Calculated properties

uncovered (0001) face of ruthenium, C atom (in C2H6Al; bonded to 3 H and Al) of the adsorbed product of the step AlMe3 → AlMe2* + Me*, coverage = 0.99/nm2
functional: r2SCAN ΔSCF on r2SCAN+rVV10 geometries
remark: not checked against measurements; the product may have lower forms
core-level C 1s binding-energy shift (relative to C bonded to 3 H and Al in gaseous AlMe3, after adding the adsorbate-free surface's work function): -1.02 eV
initial-state part of the C 1s shift (relative to C bonded to 3 H and Al in gaseous AlMe3, after adding the adsorbate-free surface's work function): 0.93 eV
final-state (screening) part of the C 1s shift (relative to C bonded to 3 H and Al in gaseous AlMe3, after adding the adsorbate-free surface's work function): -1.95 eV

clean (110) facet of Mo, reaction [O]* + MoCl5 → Cl* + [O]MoCl4 at a full inhibitor layer of butanoic acid (bound by nPrCOOH → C4H7O* + O* + ½ H2; 3.9 per nm²), supercell area of 1.54 nm²
functional: rev-vdW-DF2//r2SCAN+rVV10
remark: not checked against measurements; the adsorbed precursor is ionized, so this holds only at about one per cell
activation barrier (from the adsorbed state): 0.89 eV